DFT results

| Crystal | Space group | Case | Functional | EA [eV] |
|---|---|---|---|---|
| bismuth sulfide bromide (BiSBr) | P2$_{1}$/m, no. 11 | isolated sheet, 1L | TASK | 4.2 |
| MgBiS$_{2}$Br | - | (100) surface slab, thickness ≈ 13 Å, indices referred to the ordered cell | HSE06 | 3.6 |
| In3AlSb4 | P3m1 | (11-20) surface, 4.5 Å film | PBEsol | 3.7 |
| HgSn$_{3}$SbP (010) surface | P2$_{1}$/m, no. 11 | thickness t = 4.0 Å | PBEsol | 4.3 |
| indium gallium antimonide (In$_{5}$GaSb$_{6}$) | C2, no. 5 | (100)-oriented surface, thickness t = 20.5 Å | TM | 4.1 |
| In3GaAlSb5 | Imm2 | (100) surface, 6.8 Å film | HISS | 4.4 |
| gallium monochloride (GaCl) | C2/m, no. 12 | isolated sheet, number of layers: 2 | r²SCAN+D4 | 3.9 |
| PH$_{4}$I | P4/nmm, no. 129 | isolated sheet, number of layers: 3 | r²SCAN+D4 | 3.3 |
| Pb5SnS6 | P2/m | (110) surface, 3.6 Å film | r²SCAN | 3.5 |
| Hf3TiS4Se4 | Cm | sheet, 2 layers | rVV10 | 5.6 |
| calcium chromium nitride (Ca$_{2}$CrN$_{3}$) | P$\bar{1}$, no. 2 | (100)-oriented surface, thickness t = 9.4 Å | revTPSS | 1.7 |
| InGaAsSb (010) surface | Cm, no. 8 | thickness t = 8.6 Å | sX-LDA | 4.0 |